We ran RPBE on a sheet of GeTe (-1.5% biaxial strain in its plane) and found that its E_vac − E_CBM is 3.29 eV.
When a sheet of SnSSe (+0.75% uniaxial strain in its plane, at right angles to a shortest lattice vector) is calculated with MS2, the E_vac − E_CBM is 5.26 eV.
When a sheet of calcium iodide (CaI2) is calculated with DFT (PBE), the E_vac − E_CBM is 2.82 eV.
We ran DFT (LDA) on a sheet of W2SeTe3 (remark: doubtful) and found that its E_vac − E_CBM is 4.04 eV.